Simulation summary

Formula & Symmetry & Method & Result \\
\hline
Cs₂SrTiCl₆ & Fm3̄m, cubic & r2SCAN+U+rVV10 & nearest-neighbour Ti–Cl distance 2.54 angstrom; nearest-neighbour Sr–Cl distance 2.81 angstrom; nearest-neighbour Cs–Cl distance 3.79 angstrom \\
Pd₄Cu₅Au₂ & C2/m, monoclinic & r2SCAN & ΔHf -0.10 eV/atom \\
Y₄CuTe₃ & Cmmm, orthorhombic & r2SCAN+rVV10 & DOS at EF with SOC 0.71 per eV per atom \\
Li₃PtSc₃O₈ & R3̄m, rhombohedral & r2SCAN + spin-orbit coupling & electronic band gap at the r2SCAN+SOC level 2.46 eV \\